First-principles data

Task: estimate the r²SCAN result for rhombohedral Ge5Mn12(10-17) [R32, rhombohedral].
Answer: surface energy 1.40 J/m²

Task: estimate the r²SCAN result for hexagonal InO3Sc(11-20) [P6_3cm, hexagonal].
Answer: surface energy 0.92 J/m²

Q: What does r²SCAN give for rhombohedral Ni2Sn2VY(11-20) [R3m, rhombohedral] (no spin)?
A: The surface energy is 1.66 J/m².

Q: What does r²SCAN give for orthorhombic La2O5Sr2(2 0 1) [Cmce, orthorhombic]?
A: The surface energy is 1.02 J/m².

Q: What does r²SCAN give for monoclinic CN2Y6(2 0 -1) [C2/m, monoclinic]?
A: The surface energy is 1.05 J/m².

Task: estimate the r2SCAN+rVV10 result for the (102) surface of MgBeTe2 [I-42d].
Answer: surface energy 0.48 J/m²

Q: What does r²SCAN give for orthorhombic Al10Fe2La(0 1 0) [Cmcm, orthorhombic]?
A: The surface energy is 1.28 J/m².

Task: estimate the r²SCAN result for triclinic O7Pb4Rb2(-2 2 1) [P-1, triclinic].
Answer: surface energy 0.50 J/m²